KNa2LaPd6B2 [R3m] by r²SCAN => E_form -0.41 eV per atom
OsPt2 [Immm] by r²SCAN => bulk modulus K 326 GPa